DFT results

We ran HISS on monoclinic Pt3Cu2 (No. 12) and found that its calculated band gap is 0.00 eV.
We ran DFT-HSE06 on a cadmium dopant on a gold site (site 1 of 2) in orthorhombic Au4Ag3Bi (No. 51) (on 1 of 16 sublattice sites) and found that its substitution energy is -0.13 eV.
When a (110)-oriented tetragonal Ti2VSn surface (No. 123) (11.7 Å slab) is calculated with DFT-HSE06, the calculated band gap is 0.00 eV.
When a (111)-oriented cubic neptunium dihydride surface (No. 225) (14.8 Å slab) is calculated with CHGNet 0.3.0 (machine-learned potential) (remark: not the ground state), the surface energy is 0.63 J/m2.
We ran mBEEF on a lead dopant on a zinc site in orthorhombic perovskite zinc metagermanate (on 1 of 8 sublattice sites) and found that its calculated widest gap near the Fermi level is 1.145 eV and its calculated gap between filled and empty levels is 1.145 eV.
When tetragonal CoIn5 (No. 140) is calculated with DFT-r2SCAN, the calculated band gap is 0.00 eV.
We ran DFT-PBEsol on a (110)-oriented cubic NbCr surface (No. 221) (10.8 Å slab) and found that its work function is 4.60 eV.
We ran DFT-r2SCAN on rhombohedral ordered In0.2Al0.8As0.2Sb0.8 (No. 160) and found that its calculated widest gap near the Fermi level is 0.303 eV and its calculated gap between filled and empty levels is 0.303 eV.
We ran WC on the (010) surface of AgSn2Bi (P21/m) (13.0 Å film) and found that its density of states within about 0.2 eV of the Fermi level is 0.624 states/eV per atom.
When the (100) surface of W2IrRh (I4/mmm) (7.7 Å film) is calculated with DFT-HSE06, the work function is 4.77 eV.
When the (11-20) surface of TaNbInC (P-6m2) (6.3 Å film) is calculated with SG4, the work function is 3.69 eV.
We ran DFT-HSE06 on a (001)-oriented triclinic Au8ZnAl2 surface (No. 2) (13.2 Å slab) and found that its calculated band gap is 0.00 eV.
When the (11-20) surface of Zn5Se3Te2 (R3m) (4.1 Å film) is calculated with DFT-PBEsol, the calculated smallest direct gap is 2.405 eV.
When Pt substituting for Ir (site 2 of 3) in Ru3Ir (P3m1) (16.7% Pt) is calculated with DFT-r2SCAN (remark: doubtful: differences from other cells or methods may come from unequal k-meshes, smearings or other settings), the density of states within about 0.4 eV of the Fermi level is 0.855 states/eV per atom.
We ran r2SCAN+SOC on a cesium dopant on a barium site (site 2 of 3) in rhombohedral Ba5La3S8 (No. 166) (on 1 of 10 sublattice sites) and found that its density of states within about 0.4 eV of the Fermi level is 0.313 states/eV per atom.
We ran PBEsol+DMFT on neutral tantalum on the molybdenum site in hexagonal VMo2TaS8 (No. 187) (36-atom supercell) and found that its largest lasting moment of a d shell in the paramagnet is 0.568 μB and its largest instantaneous moment of a d shell is 1.838 μB.
When a (11-20)-oriented rhombohedral Ba2AuP surface (No. 166) (9.3 Å slab) is calculated with DFT-r2SCAN, the electron affinity is 2.43 eV.
We ran DFT-PBEsol on a neutral calcium monovacancy in tetragonal Ca2Pd3AuSi4 (No. 115) (40-atom simulation cell, with respect to the elemental phases) and found that its formation energy is 3.70 eV.
We ran PET-OMat-S (machine-learned potential) on monoclinic KRhSe2 (No. 12) and found that its bulk modulus is 52 GPa.
We ran optPBE-vdW on a germanium dopant on a magnesium site in antifluorite magnesium methanide (on 1 of 32 sublattice sites) (remark: doubtful) and found that its net spin moment of the cell is 0.222 μB and its largest spin moment on one atom is 0.025 μB.
We ran DFT-PBEsol on a (001)-oriented tetragonal beryllium diphosphide surface (No. 92) (8.5 Å slab) and found that its ionization potential is 5.45 eV.
We ran DFT-PBEsol on a neutral aluminum monovacancy (next to 1 As and 3 Sb) in rhombohedral ordered Ga0.75Al0.25As0.75Sb0.25 (No. 160) (48-atom simulation cell, with respect to the elemental phases) and found that its formation energy is 1.50 eV.
We ran DFT-PBEsol on trigonal TlGeSbBr6 (No. 149) and found that its volume is 34.9 Å³/atom.
We ran DFT-PBEsol on μ-Ta6Ni7 (remark: without LO-TO splitting) and found that its highest zone-center phonon is 355 cm-1.
When neutral indium on the phosphorus site (site 1 of 3) in monoclinic In5GaP6 (No. 5) (36-atom simulation cell, with respect to the elemental phases) is calculated with DFT-r2SCAN, the formation energy is 3.05 eV.
We ran DFT-HSE06 on triclinic Zr5S2 (No. 2) and found that its density of states within about 0.4 eV of the Fermi level is 0.511 states/eV per atom.
We ran BEEF-vdW on a (0001)-oriented hexagonal tricopper silicide surface (No. 194) (4.1 Å slab) (remark: doubtful: it includes the strain energy of another functional's geometry) and found that its surface energy is 1.04 J/m2.
We ran DFT-r2SCAN on a fluorine dopant on an oxygen site (4-fold site) in orthorhombic silver potassium carbonate (No. 73) (on 1 of 12 sublattice sites) and found that its substitution energy is 1.10 eV.
We ran DFT-r2SCAN on trigonal SrCoAsO6 (No. 149) and found that its magnetic moment is 0.22 μB/atom.
We ran DFT-PBEsol on CsVSe2 (C2/c) and found that its volume is 31.7 Å³/atom.
When a titanium dopant on a niobium site in triclinic NbSe2Cl2 (No. 2) (on 1 of 6 sublattice sites) is calculated with TPSSh, the calculated widest gap near the Fermi level is 1.190 eV, the calculated gap between filled and empty levels is 1.190 eV, the net spin moment of the cell is 1 μB and the largest spin moment on one atom is 0.451 μB.
We ran DFT-r2SCAN on a neutral zinc monovacancy in trigonal ordered Ba0.5Sr0.5AgZn (No. 164) (24-atom simulation cell, with respect to the elemental phases) and found that its formation energy is 0.50 eV.